First-principles data

orthorhombic AgSn<sub>2</sub>Se<sub>3</sub> (Immm) | phonons alone in PBEsol, at 300 K, with spin-orbit coupling | phonon-limited resistivity at 300 K, with spin-orbit coupling 44.28 μΩ cm | mean free path of electrons at 300 K, with spin-orbit coupling 4.8 nm